Calculations on PaIr$_3$B (Pm-3m) with r2SCAN meta-GGA yield a net magnetic moment of 0.00 μB/atom.
With r²SCAN+U, we obtain for BaYCo$_2$O$_5$ (P4/mmm) a net magnetic moment of 0.00 μB/atom.
Calculations on Na$_2$TlTaTe$_4$ (I-42m) with HSEsol yield a net magnetic moment of 0.00 μB/atom.
Calculations on Li2CoOSe (I4/mmm) with r2SCAN meta-GGA yield a net magnetic moment of 0.00 μB/atom.